Computed values

We ran r2SCAN+rVV10 on the band of the symmetric Mo-O stretch of O bonded to Hf and Mo (one mode per cell) at the reacting site before the step O-H* + O-MoO2Cl* → (O)2MoO2* + HCl (earlier: MoO2Cl2 binds at O-H and loses Cl as HCl) on hydroxylated m-HfO2(-111) (2.3 terminal OH and 2.3 μ-OH per nm²) (1.3 nm² cell) (remark: such values missed their lab check in r2SCAN+rVV10; other bonds also changed, which the equation doesn't show) and found that its harmonic wavenumber is 877 cm-1 and its harmonic wavenumber with D in place of H is 877 cm-1. We ran DFT (r2SCAN) on substitutional Ag on the Zn site adjacent to substitutional Si on the Zn site in ZnO (charge +1, C1 symmetry, local vibrational mode: the 5th highest of 5, in a phonon gap) (remark: its lab check passed, but had no case like this) and found that its harmonic wavenumber is 277 cm-1 and its harmonic wavenumber (³⁰Si in place of ²⁸Si at the defect's Si) is 276 cm-1. We ran rev-vdW-DF2 on the band of the symmetric Si-N stretch of N bonded to two C and Si (mixed with the symmetric N-C stretch of CH3 bonded to N; one mode per cell) at the reacting site after the step O-SiMe3* + SiH(NMe2)3 → O-SiH(NMe2)2* + SiMe3(NMe2) (earlier: SiMe3(NMe2) binds at O-H and loses NMe2 as HNMe2) on α-cristobalite SiO2(101) with a single-silanol density of 4.9 nm⁻² (1.6 nm² cell) (remark: such values missed their lab check in r2SCAN+rVV10; the product may have lower forms) and found that its harmonic wavenumber is 597 cm-1. When the band of the rock of CH3 bonded to C (the highest in wavenumber of 4 such; one mode per cell) at the reacting site after the step AlMe2(OiPr) → AlMe(OiPr)* + Me* on bare Ru(0001) (1.0 nm² cell) is calculated with rev-vdW-DF2 (remark: such values missed their lab check in r2SCAN+rVV10; the product may have lower forms), the harmonic wavenumber is 1140 cm-1. When a loss peak (mostly the O-H stretch of weakly hydrogen-bonded OH bonded to two Al) in the infrared difference spectrum (after less before, reacting groups only, field normal to the surface, 20 cm-1 line width) of the step O-SiMe3* + ZnEt2 → O-ZnEt* + SiMe3Et (earlier: SiMe3(NMe2) binds at O-H and loses NMe2 as HNMe2) on hydroxylated α-Al2O3(0001) (15.3 bridging OH/nm²) (1.4 nm² cell) is calculated with r2SCAN+rVV10 (remark: such values missed their lab check in r2SCAN+rVV10; the product may have lower forms), the harmonic wavenumber is 3890 cm-1. When the band of the torsion of CH3 bonded to N (mixed with the Hf-N stretch of N bonded to two C and Hf; torsion of CH3 bonded to C; one mode per cell) at the reacting site after the step Si-H* + Hf(NEtMe)4 → Si-Hf(NEtMe)3* + HNEtMe on H-terminated Si(111) (one H per surface Si atom) (1.2 nm² cell) is calculated with DFT (PBEsol) (remark: the product may have lower forms), the harmonic wavenumber is 287 cm-1. When substitutional Cd on the Ga site adjacent to substitutional N on the P site in GaP (charge -1, C3v symmetry, local vibrational mode: the highest of 2, 2-fold degenerate) is calculated with PBEsol at r2SCAN's lattice, the harmonic wavenumber (64-site cell, one k-point) is 530 cm-1. When substitutional O on the Se site adjacent to H at an interstitial site in 2H-WSe2 (P63/mmc) (2H polytype, at the measured lattice, charge +1, C3v symmetry, local vibrational mode: the highest of 4, mainly a stretch of O-H) is calculated with DFT (PBEsol), the harmonic wavenumber is 3484 cm-1.